Computed values

compound & system & functional & total Hirshfeld charge of the CH3 moiety [e] & total Hirshfeld charge of the CH moiety [e] & Hirshfeld atomic charge of each F [e] \\
\hline
gaseous CH3CHF2 & name: 1,1-difluoroethane & ωB97X-D3(BJ) & 0.05 & 0.17 & -0.11 \\